HSE06 predicts that Li₂RhGa (No. 216) (remark: not checked against measurements) has a ballistic conductance per area (across the (001) plane) of 0.820 ×10¹⁵ S/m², a ballistic conductance per area (across the (110) plane) of 0.771 ×10¹⁵ S/m², a ballistic conductance per area (across the (111) plane) of 0.775 ×10¹⁵ S/m² and a ballistic conductance per area (mean over all planes) of 0.792 ×10¹⁵ S/m². r2SCAN+rVV10 predicts that one H2O molecule in amorphous Si₄₄O₆₆ cell representing SiOₓ at x = 1.5 (at the transition state in the bottleneck of one simulation cell, within a ring of 7 Si and 5 O, centered 2.29 Å from the nearest atom of the unperturbed glass, shortest contact H···O 1.67 Å) (remark: the glass is a bond-switching model) has a Bader charge of the molecule of -0.01 e, a longest bond length in the molecule of 0.971 Å, a largest displacement of an atom of the glass of 0.38 Å and a strain energy of the glass of 0.43 eV. rev-vdW-DF2 gives the reaction Mo(CH2CHCH2)Cp(CO)2* → Mo(CH2CHCH2)Cp(CO)* + CO* on Mo(110) precovered with 4.6 O per nm² (1.75 nm² cell) (remark: this method missed its lab check on clean surfaces' barriers) an activation barrier from the adsorbed reactant of 0.25 eV, an energy of the transition state relative to the gas-phase reactant of -4.39 eV and an energy of the transition state less that on the clean surface, both relative to the gas of 0.40 eV. rev-vdW-DF2 predicts that a layer of adsorbed CH₃O on β-Mo₂N(001) with mixed Mo/N termination (in-plane cell area 1.08 nm²) has a work function (9.3 per nm²) of 3.48 eV, a mean Bader charge per adsorbate (9.3 per nm²) of -0.51 e, a work function (11.1 per nm²) of 3.59 eV and a mean Bader charge per adsorbate (11.1 per nm²) of -0.47 e. LAK on r2SCAN geometries gives an O atom (bonded to 3 In; 2.94 Å from the defect) at an O vacancy holding two H (charge +2; as one H on metal and a hydroxyl; the missing O was bonded to 3 In; nearest metals In at 1.9 Å, In at 2.1 Å, In at 2.3 Å, In at 3.1 Å and Ga at 3.3 Å) in amorphous In-Ga-Zn-O (In:Ga:Zn = 2:1:1) (remark: such values missed their lab check; a learned potential made the glass) a quadrupole coupling C_Q of ¹⁷O of 5.06 MHz. PBEsol on r2SCAN geometries predicts that one impact of a neutral 25 eV H atom on clean (0001)-oriented ruthenium surface (incidence: normal, aim offset: 0.1 Å from the highest Ru, impact parameters: 0.10 Å (Ru, top) and 1.48 Å (Ru, 2.0 Å below top), slab: 0 K, frame: max. force on projectile) (remark: not checked against measurements; the pseudopotentials make the closest collision's repulsion too high; one trajectory, not a mean; leaves out the loss to the electrons, which may be larger) has a potential energy (relative to the slab at rest and the projectile far away) of 24.74 eV. vdW-DF2 gives TiN(111) with a full layer of O in place of the next N layer, with adsorbed XeF₂ (coverage 1.08 per nm², reacted: split into Xe (unbound) and 2 × F (on Ti), 2 Xe-F bonds opened) (remark: not checked against measurements; an idealized termination; other products may be lower) a reactive adsorption energy from the gas (negative if exothermic) of -8.13 eV. r2SCAN predicts that an O atom (bonded to 2 Ga and 1 Zn; 2.90 Å from the defect) at an O vacancy holding two H (charge 0; as two H on metals; the missing O was bonded to 1 Ga and 3 Zn; nearest metals Zn at 1.7 Å, Zn at 1.9 Å, Zn at 2.5 Å, Ga at 3.1 Å and In at 3.4 Å) in amorphous InGaZnO4 (remark: not checked against measurements; a learned potential made the glass; with the core hole its sign may differ) has an initial-state O 1s binding-energy shift (relative to its element's mean in the defect-free film) of -0.62 eV and an initial-state O 1s binding-energy shift (relative to the same atom without the defect) of -0.08 eV. harmonic transition-state theory on RPBE//rev-vdW-DF2 gives the reaction OCHNCHO* → OCHNCO* + H* on Cu(111) a log10 of the forward rate constant in s⁻¹ (200 °C) of -1.2, a log10 of the forward rate constant in s⁻¹ (300 °C) of 1.4, a log10 of the forward rate constant in s⁻¹ (400 °C) of 3.2 and a log10 of the backward rate constant in s⁻¹ (300 °C, per site at unit coverages) of 8.7. ωB97M-V//ωB97X-D3(BJ) gives the gas-phase dissociation BH(OtBu)⁻ → BH⁻ + OtBu (remark: not checked against measurements) a dissociation energy at 0 K of 5.04 eV. r2SCAN-D4//ωB97X-D3(BJ) predicts that gaseous B(CH2tBu)Cl2 (name: dichloro(neopentyl)borane) (remark: not checked against measurements) has an adiabatic electron affinity of 0.35 eV and an anion vertical detachment energy of 1.35 eV. scalar-relativistic r2SCAN predicts that a free pair of neutral hydrogen and silver atoms (lowest-energy state found, classical scattering from the repulsive branch, as a function of c.m. collision energy) (remark: not checked against measurements) has a momentum-transfer cross section (at 100 eV) of 1.02 Å², a momentum-transfer cross section (at 300 eV) of 0.512 Å², a momentum-transfer cross section (at 1000 eV) of 0.188 Å² and a momentum-transfer cross section (at 3000 eV) of 0.0600 Å².